Within r²SCAN, against HSE06's band edges, V on Sc's site in Sc2S3 [Fddd] is found to have an EC − ED of 1.43 eV, a defect acceptor level above the valence band edge of 1.39 eV, an ionization energy of the deepest defect level, measured from the nearer band edge of 0.61 eV, a peak emission energy Eem of the defect of 1.03 eV and a classical capture barrier of 0.75 eV.
Within vdW-DF-cx, moncheite (PtTe2) is found to have a magnetic moment per atom of 0.00 μB per atom.
Within r²SCAN, GaInAg2O4 [P-3m1] is found to have a calculated electronic band gap of 0.84 eV.
A (10-14) slab of GaBaGe [P63/mmc] was studied in r²SCAN, where its r2SCAN energy change on adsorption of NH3 without dissociation equals -0.65 eV.